When the Pt_Al defect in wurtzite aluminum nitride in No. 186 (total magnetic moment 3 μB for q = 0 and 2 μB for q = -1) is calculated with DFT (r2SCAN) (remark: such values missed their lab check), the ΔE_rel at q = 0, initial geometry q = -1 is 0.65 eV, the SHR in charge state 0, from the geometry of charge state -1 is 25, the accepting-mode phonon energy ħΩ for charge state 0, along the 0/-1 configuration coordinate is 19 meV, the ΔE_rel at q = -1, initial geometry q = 0 is 0.60 eV, the SHR in charge state -1, from the geometry of charge state 0 is 22 and the accepting-mode phonon energy ħΩ for charge state -1, along the 0/-1 configuration coordinate is 19 meV.
We ran DD-r2SCAN on Mg on Si's site next to Si on C's site in 4H-SiC in P63mc (on the quasi-cubic site of C and the quasi-cubic site of Si, net spin 1 μB at charge -1 and 0 μB at charge -2) (remark: the pair isn't bound at some charges; such values missed their lab check) and found that its ΔE_rel at q = -1, initial geometry q = -2 is 0.34 eV, its SHR in charge state -1, from the geometry of charge state -2 is 5.1, its accepting-mode phonon energy ħΩ for charge state -1, along the -1/-2 configuration coordinate is 57 meV, its ΔE_rel at q = -2, initial geometry q = -1 is 0.34 eV, its SHR in charge state -2, from the geometry of charge state -1 is 5.0 and its accepting-mode phonon energy ħΩ for charge state -2, along the -1/-2 configuration coordinate is 58 meV.
When a nearest-neighbor Mg_Ga–V_Ga pair in monoclinic gallium(III) oxide (on a 4-coordinated Ga (⟨Ga–O⟩ = 1.84 Å) and a 6-coordinated Ga (⟨Ga–O⟩ = 2.00 Å), M = 1 μB (q = +1) and 2 μB (q = 0), metastable structure at q = +1, 0) is calculated with DD-r2SCAN (remark: the same atoms are lower as another defect; may be a broken-symmetry spin state; one charge is never the lowest (negative U); the pair isn't bound at some charges; such values missed their lab check), the ΔE_rel at q = +1, initial geometry q = 0 is 1.29 eV, the SHR in charge state +1, from the geometry of charge state 0 is 31, the accepting-mode phonon energy ħΩ for charge state +1, along the +1/0 configuration coordinate is 37 meV, the ΔE_rel at q = 0, initial geometry q = +1 is 1.32 eV, the SHR in charge state 0, from the geometry of charge state +1 is 29 and the accepting-mode phonon energy ħΩ for charge state 0, along the +1/0 configuration coordinate is 40 meV.
When C on O's site in alpha-Al2O3 in R-3c (net spin 1 μB at charge +5 and 0 μB at charge +4, in a metastable form at charge +4) is calculated with hybrid DFT (HSE06) (remark: it has rearranged away from the named sites; one charge is never the lowest (negative U); the same atoms are lower as another defect; an unsure charge correction; such values missed their lab check), the ΔE_rel at q = +5, initial geometry q = +4 is 1.95 eV, the SHR in charge state +5, from the geometry of charge state +4 is 36, the accepting-mode phonon energy ħΩ for charge state +5, along the +5/+4 configuration coordinate is 49 meV, the ΔE_rel at q = +4, initial geometry q = +5 is 2.33 eV, the SHR in charge state +4, from the geometry of charge state +5 is 35 and the accepting-mode phonon energy ħΩ for charge state +4, along the +5/+4 configuration coordinate is 62 meV.
We ran HISS on Au on Hf's site in HfZrO4 in Pc (net spin 0 μB at charge -3 and 1 μB at charge -4) (remark: it has rearranged away from the named sites; one charge is never the lowest (negative U); such values missed their lab check) and found that its ΔE_rel at q = -3, initial geometry q = -4 is 1.70 eV, its SHR in charge state -3, from the geometry of charge state -4 is 72, its accepting-mode phonon energy ħΩ for charge state -3, along the -3/-4 configuration coordinate is 21 meV and its accepting-mode phonon energy ħΩ for charge state -4, along the -3/-4 configuration coordinate is 21 meV.
When the Pt_C defect in diamond (carbon) (total magnetic moment 3 μB for q = -1 and 2 μB for q = -2) is calculated with DFT (r2SCAN) (remark: one charge would lose its carrier to a band; such values missed their lab check), the ΔE_rel at q = -1, initial geometry q = -2 is 0.18 eV, the SHR in charge state -1, from the geometry of charge state -2 is 6.4, the accepting-mode phonon energy ħΩ for charge state -1, along the -1/-2 configuration coordinate is 28 meV, the ΔE_rel at q = -2, initial geometry q = -1 is 0.14 eV, the SHR in charge state -2, from the geometry of charge state -1 is 5.0 and the accepting-mode phonon energy ħΩ for charge state -2, along the -1/-2 configuration coordinate is 27 meV.
When a nearest-neighbor S_O–V_O pair in monoclinic hafnia (3-fold Hf-coordinated O site (mean distance 2.08 Å) and 3-fold Hf-coordinated O site (mean distance 2.08 Å), total magnetic moment 0 μB for q = 0 and 1 μB for q = -1, metastable configuration for q = 0) is calculated with hybrid DFT (HSE06) (remark: one charge is never the lowest (negative U); from an extrapolated curve; such values missed their lab check), the ΔE_rel at q = -1, initial geometry q = 0 is 0.77 eV and the SHR in charge state -1, from the geometry of charge state 0 is 24.
We ran HISS on a nearest-neighbor P_Si–Sn_Si pair in low quartz (silica) (M_tot = 1 μ_B at q = 0, M_tot = 0 μ_B at q = -1, metastable state at q = -1) (remark: such values missed their lab check) and found that its ΔE_rel at q = 0, initial geometry q = -1 is 1.63 eV, its SHR in charge state 0, from the geometry of charge state -1 is 58, its accepting-mode phonon energy ħΩ for charge state 0, along the 0/-1 configuration coordinate is 23 meV, its ΔE_rel at q = -1, initial geometry q = 0 is 1.70 eV, its SHR in charge state -1, from the geometry of charge state 0 is 61 and its accepting-mode phonon energy ħΩ for charge state -1, along the 0/-1 configuration coordinate is 23 meV.
When a nearest-neighbor V_Ga–F_i pair in wurtzite gallium nitride in No. 186 (total magnetic moment 0 μB for q = -2 and 1 μB for q = -3) is calculated with DD-r2SCAN (remark: a lower electronic state was found; one charge is never the lowest (negative U); from an extrapolated curve; such values missed their lab check), the ΔE_rel at q = -3, initial geometry q = -2 is 4.31 eV.
We ran hybrid DFT (HSE06) on Fe on Mg's site in MgO in Fm-3m (net spin 5 μB at charge +1 and 4 μB at charge 0) (remark: such values missed their lab check) and found that its ΔE_rel at q = +1, initial geometry q = 0 is 1.21 eV, its SHR in charge state +1, from the geometry of charge state 0 is 15, its accepting-mode phonon energy ħΩ for charge state +1, along the +1/0 configuration coordinate is 75 meV, its ΔE_rel at q = 0, initial geometry q = +1 is 1.24 eV, its SHR in charge state 0, from the geometry of charge state +1 is 16 and its accepting-mode phonon energy ħΩ for charge state 0, along the +1/0 configuration coordinate is 74 meV.
When the Ge_Y defect in cubic yttria in No. 206 (6-coordinate Y site, mean Y–O bond length 2.28 Å, spin-only moments 0 μB (charge +1) and 1 μB (charge 0)) is calculated with DD-r2SCAN (remark: one charge is never the lowest (negative U); such values missed their lab check), the ΔE_rel at q = +1, initial geometry q = 0 is 2.72 eV.